{"compound": "vacuum-separated Hf0.5Zr0.5O2 (101) slab containing 5 cation planes and constructed from the tetragonal structure (space group P42/nmc)", "system": "hkl relative to a 3.6 Å × 3.6 Å × 5.2 Å cell, alternating Hf and Zr cation planes, each surface covered with 5 H2O per 45 Å² cell", "method": "r²SCAN on r²SCAN+rVV10 geometries", "remark": "not checked against measurements; it may have no barrier to the lower form; only metastable", "E_form from bulk monoclinic P21/c and free molecular H2O at 0 K [meV per cation]": -43.6}